Calculated properties

Calculations on the (11-20) facet of Mn3N [P-6m2, #187] (film thickness 5.1 Å) with PBEsol+DMFT yield a largest lasting moment of a d shell in the paramagnet of 3.867 μB and a largest instantaneous moment of a d shell of 3.956 μB.
With PBEsol+DMFT, we obtain for the (11-20) facet of CoCu3 [P-6m2, #187] (film thickness 5.0 Å) a largest lasting moment of a d shell in the paramagnet of 1.542 μB, a largest instantaneous moment of a d shell of 1.823 μB and a mass enhancement of the quasiparticles of 4.727.
With PBEsol+DMFT, we obtain for a neutral Au vacancy in BaPd2Au4 [I4/mmm] (28-atom cell) a largest lasting moment of a d shell in the paramagnet of 0.017 μB and a largest instantaneous moment of a d shell of 0.605 μB.
Calculations on VMnRuZn [F-43m] with PBEsol+DMFT yield a largest lasting moment of a d shell in the paramagnet of 2.123 μB and a largest instantaneous moment of a d shell of 2.759 μB.